First-principles data

Formula; Space group; Case; Theory; Remark; Result
Cu2ZnSiSe3S; Cm, #8; -; r2SCAN meta-GGA; -; E_form -0.5 eV per atom
CuSi2P3; Cc, #9; -; r²SCAN+rVV10; -; incompressibility 108 GPa
SrGeO3 (strontium germanate); P-1, #2; -; r2SCAN meta-GGA; -; "shear modulus 32 GPa; Young's modulus 86 GPa"
Na5GdMo4O16; I41/a, #88; -; r²SCAN+U; -; "density 4.08 g/cc; decomposition energy (negative if stable) 0 meV atom⁻¹"
Ag2GeTe2Se; Imm2, #44; -; Meep, on r²SCAN+rVV10; -; "wire-grid polarizer extinction ratio at 365 nm 17.7 dB; transmittance of the wire-grid polariser at a wavelength of 365 nm 71 %"
SrIr4B4; P42/n, #86; -; Meep, on r²SCAN; -; "wire-grid polarizer extinction ratio at 248 nm 31.4 dB; transmittance of the wire-grid polariser at a wavelength of 248 nm 44 %"
La2GeCl2; R-3m; temperature: 900, bands: hse06, carriers: holes, doping: 19; phonons at Γ and the response to a field (r²SCAN+rVV10); -; "εs (AMSET input) 25.7; effective energy of the polar optical phonons 25 meV"
NiIrB; Fdd2; -; r2SCAN meta-GGA; -; incompressibility 235 GPa
HgIn4P4S; I-4; temperature: 300; r2SCAN meta-GGA; -; κL,c(300 K) from DFT (r2SCAN) + phonon BTE 5.27 W/(m·K)
Ti3Sn7O20; Cmmm, #65; -; evGW0; -; computed E_gap 4.6 eV
La2Dy3Pt4; P21/c, #14; -; r2SCAN meta-GGA; 4f moments left out; magnetic moment 0.0 μB per atom
BaCdGa4O8; Imm2, #44; -; r²SCANh; without LO-TO splitting; highest-frequency Γ mode without LO–TO splitting 786 cm⁻¹
Y3SnN2; P63/mmc; -; r2SCAN meta-GGA; -; "density 6.13 g/cc; decomposition energy (negative if stable) 51 meV atom⁻¹; cohesive energy Ec 5.74 eV per atom; N(EF) 0.20 per eV per atom"
Ti3GaO; Pm-3m, #221; -; DFT (PBEsol); -; "density 5.71 g/cc; decomposition energy (negative if stable) 111 meV atom⁻¹; N(EF) 1.27 per eV per atom"
Mg2CdSe3; Cc, #9; temperature: 300, grain: 20, mass of: Mg, mass: 112.4; Boltzmann equation in r²SCAN+rVV10, with Mg's mass set to 112.4; -; "relative weight of four-phonon processes in the scattering of heat-conducting phonons at 300 K after changing the mass of one atomic species (r2SCAN Boltzmann transport) 21.8 %; mean free path above which phonons carry half of the heat at 300 K (Boltzmann transport equation, r²SCAN, altered mass for one element) 157.5 nm; a-axis lattice thermal conductivity κ_lat at 300 K with mass substitution on one element (r2SCAN, phonon BTE) 8.03 W/(m·K); r2SCAN lattice thermal conductivity κ_lat in the b direction at 300 K from the Boltzmann transport equation with one element's mass altered 7.70 W/(m·K); κph ∥ c (300 K, phonon BTE, DFT-r2SCAN, modified mass for one element) 7.84 W/(m·K); average lattice thermal conductivity at 300 K for a grain size of 20 nm (BTE, r2SCAN, atomic mass of one element modified) 1.90 W/(m·K)"
Co5Al4Ge; P4/mmm, #123; -; r²SCAN, with independent particles; -; "imaginary part of the film's refractive index at 193 nm 2.44; film n at 193 nm 2.43; thickness giving an optical density (OD) of 3 at a wavelength of 193 nm 42 nm"
BaPt2SnBi; P21/m; -; r2SCAN meta-GGA; -; "shear modulus 23 GPa; Young's modulus 63 GPa"
Cu13Al3; P4/mmm, #123; (100) slab; r2SCAN meta-GGA; -; γ_surf 1.7 J m-2
Sc4TaN5; I4/m; -; DFT (PBEsol); -; electrical resistivity at 300 K 18 μΩ cm
CuIn3Sb2Te2; P-4m2, #115; -; HSE06 hybrid DFT; -; E_form -0.3 eV per atom
PdAuTl2; P-3m1; -; r2SCAN meta-GGA; -; "shear modulus 16 GPa; Young's modulus 44 GPa"
CaSiTeO6; P312, #149; -; DD-RSH-CAM with spin-orbit coupling; -; computed lowest direct band-to-band transition energy minus band gap in DD-RSH-CAM 0.18 eV
SrN2; I4/mmm; -; r2SCAN meta-GGA; -; "maximum on-site magnetic moment 0.27 Bohr magnetons; magnetization 0.00 T; absolute DOS spin polarization at EF 0.00 %; FM stabilisation energy against the most favourable competing order -65 meV per magnetic atom"
L12 Fe3Pt; Pm-3m; (111) surface; r2SCAN meta-GGA; -; γ_surf 2.1 J m-2
Cu2ZnSiTe2S2; Fmm2, #42; -; HSE06 hybrid DFT; -; magnetic moment 0.0 μB per atom
Chevrel-phase Mo3Te4; -; -; r²SCAN, from the Fermi surface; -; mean intraband plasma frequency 0.97 eV
Ni2Si(P2O7)2; C2/c; -; r²SCAN+U; -; magnetic moment 0.0 μB per atom
TbMn6Ge6; P6/mmm; -; r2SCAN meta-GGA; -; E_form -0.3 eV per atom
Li5CuAl2; R3m, #160; -; r2SCAN meta-GGA; -; magnetic moment 0.0 μB per atom
Pt7Sb; Fm-3m, #225; -; anisotropic Eliashberg theory in PBEsol; -; superconducting critical temperature Tc (anisotropic Migdal–Eliashberg) 1.0 K
Sc4CoNi2; R-3m; -; revTPSS; -; "density 4.97 g/cc; N(EF) 0.50 per eV per atom"
ordered inverse spinel zinc orthotitanate; -; (001) slab; r2SCAN meta-GGA; -; γ_surf 1.1 J m-2